First-principles data

* KNb0.5Sb0.5O3/Ba0.5Sr0.5Zr0.25Sn0.75O3 interface, strained to KNbO3 (001): a dielectric-dependent hybrid+SOC (remark: this method failed a lab check: barrier for electrons) ΔEc (Ba0.5Sr0.5Zr0.25Sn0.75O3 relative to KNb0.5Sb0.5O3) 0.787 eV
* PtO2 (010) (Pnnm)/SnO2 (110) (P4_2/mnm) interface, fit 2: r²SCAN+rVV10 with HSE06 band edges ΔEv (PtO2 relative to SnO2) 0.985 eV, ΔEc (PtO2 relative to SnO2) 0.246 eV